DFT results

r2SCAN+rVV10 predicts that orthorhombic IrRu5W2 (No. 38) has a mean density of states in a window of roughly ±0.2 eV centred on EF of 0.804 states/eV per atom.
PBEsol predicts that monoclinic Co4MnPt (No. 10) (+3% strain applied along the [100] axis) has a mean density of states in a window of roughly ±0.2 eV centred on EF of 0.962 states/eV per atom, a degree of spin polarisation around EF of -42.56 %, a maximum local spin moment of 2.801 μB and a tension-positive uniaxial stress of 8.880 GPa.